First-principles data

Crystal	Symmetry	Method	Net magnetic moment [μB per atom]
rhodium vanadate	No. 109	r2SCAN	0.0
CeSbNSe2	No. 129	r²SCAN+rVV10	0.0